Computed values

When LuSe5 (space group Cmcm) is calculated with r2SCAN+D3(BJ), the DOS within ~0.4 eV of EF is 0.463 states/eV per atom. When BiIn2Au8 (space group P-1) is calculated with r2SCAN meta-GGA (remark: doubtful: two programs disagree under PBEsol), the longest center-to-vertex distance in the Au coordination polyhedron is 3.231 angstrom.